Computed values

trigonal CsNpVBr6 in P312, No. 149 was studied in r²SCAN+U, where its magnetic moment per atom equals 0.8 μB/atom.